CoPd in P3m1 by LDA (VWN) => near-Fermi-level density of states (DOS, window half-width ≈ 0.4 eV) 1.140 states/eV per atom, DOS spin polarization near E_F -47.53 %, highest spin moment of any atom 1.849 Bohr magnetons; vs expt.: CoPd (phase not stated): ordered moment 2 μB (for Co, neutron diffraction)
Au7BaPd5 in C2, neutral gold monovacancy (V_Au) (next to 8 Au, 1 Ba and 5 Pd), supercell size: 26 atoms by optB88-vdW => near-Fermi-level density of states (DOS, window half-width ≈ 0.4 eV) 0.531 states/eV per atom
ordered Mg0.5Hg0.5SnSe2 in P2/m, neutral antisite magnesium on the tin sublattice (Mg_Sn) (site 1 of 2), supercell size: 32 atoms by r²SCAN => near-Fermi-level density of states (DOS, window half-width ≈ 0.4 eV) 0.178 states/eV per atom
Hf4In5Zn2 in P2/m by SOGGA11 => near-Fermi-level density of states (DOS, window half-width ≈ 0.4 eV) 0.444 states/eV per atom
GeV6W in Pm-3, neutral tungsten monovacancy (v_W), supercell size: 32 atoms by r²SCAN => near-Fermi-level density of states (DOS, window half-width ≈ 0.4 eV) 0.973 states/eV per atom
Y4In5Se3 in C2/m by BLYP => near-Fermi-level density of states (DOS, window half-width ≈ 0.4 eV) 0.440 states/eV per atom
SrMgHfPt2 in I-4m2 by HISS => near-Fermi-level density of states (DOS, window half-width ≈ 0.4 eV) 0.464 states/eV per atom
AgHf5Sn3 in P63/mcm, titanium on the hafnium site (Ti_Hf) (7-fold site), 1 out of 20 by r²SCAN+SOC => near-Fermi-level density of states (DOS, window half-width ≈ 0.4 eV) 0.659 states/eV per atom
ordered Hf0.5Ti0.5NbO4 in Cmm2 by PBEsol => near-Fermi-level density of states (DOS, window half-width ≈ 0.4 eV) 0.537 states/eV per atom, DOS spin polarization near E_F 28.27 %, highest spin moment of any atom 0.384 Bohr magnetons
Ge3NiSr in I4mm, iron on the nickel site (Fe_Ni), 1 out of 5 by PBEsol => near-Fermi-level density of states (DOS, window half-width ≈ 0.4 eV) 0.371 states/eV per atom
GePt2 in P31m by SCAN+rVV10 => near-Fermi-level density of states (DOS, window half-width ≈ 0.4 eV) 0.211 states/eV per atom
Ir3LaNi2 in P6/mmm, neutral lanthanum monovacancy (V_La), supercell size: 36 atoms by r²SCAN => near-Fermi-level density of states (DOS, window half-width ≈ 0.4 eV) 0.973 states/eV per atom
ordered Nb2.5Ta0.5Ge2 in P4/m by r²SCAN (remark: doubtful: the average over energy may be far from the value at the Fermi level itself, and can even change the other way) => near-Fermi-level density of states (DOS, window half-width ≈ 0.4 eV) 0.523 states/eV per atom
Cr2NiB2 in Immm, Pt substituting for Ni, 1 in 7 by r²SCAN => near-Fermi-level density of states (DOS, window half-width ≈ 0.4 eV) 0.609 states/eV per atom
N8Sc3Zr5 in R-3m, arsenic on the nitrogen site (As_N) (next to 3 Sc and 3 Zr), 1 out of 16 by SOGGA => near-Fermi-level density of states (DOS, window half-width ≈ 0.4 eV) 0.277 states/eV per atom
C3NSi2Ti8 in Cm by r²SCAN => near-Fermi-level density of states (DOS, window half-width ≈ 0.4 eV) 0.441 states/eV per atom, ΔE_mix vs. Cmcm Ti4SiN2 and Cmcm Ti4SiC2 -7.064 meV per atom
In5Ga2Te5Se2 in P1, neutral In vacancy (site 2 of 5), 42-atom cell by HSEsol => near-Fermi-level density of states (DOS, window half-width ≈ 0.4 eV) 0.318 states/eV per atom
In3O2Sr9 in P-3m1, neutral native indium interstitial (In_i), supercell size: 28 atoms by WC => near-Fermi-level density of states (DOS, window half-width ≈ 0.4 eV) 0.865 states/eV per atom
La6Co6Ni6As11P in C222 by r²SCAN+rVV10 => near-Fermi-level density of states (DOS, window half-width ≈ 0.4 eV) 0.554 states/eV per atom
In3S4 in Fd-3m by rMS-RPBEl => near-Fermi-level density of states (DOS, window half-width ≈ 0.4 eV) 0.335 states/eV per atom
Cu3PtZn4 in Pmma, gallium on the zinc site (Ga_Zn) (site 2 of 2), 1 out of 16 by HSE06 => near-Fermi-level density of states (DOS, window half-width ≈ 0.4 eV) 0.238 states/eV per atom
CSc3Si in Pm-3m, neutral scandium monovacancy (V_Sc), supercell size: 40 atoms by HISS => near-Fermi-level density of states (DOS, window half-width ≈ 0.4 eV) 0.296 states/eV per atom
ordered PtS0.2SeTe0.8 in P3m1 by LDA => near-Fermi-level density of states (DOS, window half-width ≈ 0.4 eV) 0.338 states/eV per atom
AlCu3Te4 in I-42m by PBEsol => near-Fermi-level density of states (DOS, window half-width ≈ 0.4 eV) 0.544 states/eV per atom
Mo4Pd4TiV3 in I4mm by vdW-DF2 => near-Fermi-level density of states (DOS, window half-width ≈ 0.4 eV) 0.896 states/eV per atom
Al3MoRu4 in I4/mmm, neutral antisite ruthenium on the molybdenum sublattice (Ru_Mo), supercell size: 32 atoms by HSE06 => near-Fermi-level density of states (DOS, window half-width ≈ 0.4 eV) 0.377 states/eV per atom
Bi2CoTi4 in I4/mcm by r²SCAN => near-Fermi-level density of states (DOS, window half-width ≈ 0.4 eV) 0.845 states/eV per atom
AsHf3P in Cmcm by r²SCAN => near-Fermi-level density of states (DOS, window half-width ≈ 0.4 eV) 0.467 states/eV per atom
uranium oxysulphide in P4/nmm, chlorine on the sulfur site (Cl_S), 1 out of 8 by PBEsol (remark: doubtful) => near-Fermi-level density of states (DOS, window half-width ≈ 0.4 eV) 1.781 states/eV per atom, DOS spin polarization near E_F 90.60 %
BaFPRu in P4/nmm by vdW-DF-C09 (remark: doubtful) => near-Fermi-level density of states (DOS, window half-width ≈ 0.4 eV) 0.304 states/eV per atom
InLa5Te4 in I4/m, selenium on the tellurium site (Se_Te), 1 out of 16 by LDA => near-Fermi-level density of states (DOS, window half-width ≈ 0.4 eV) 0.476 states/eV per atom
Mg2ScZn in P4mm, cadmium on the zinc site (Cd_Zn), 1 out of 8 by PBEsol => near-Fermi-level density of states (DOS, window half-width ≈ 0.4 eV) 0.694 states/eV per atom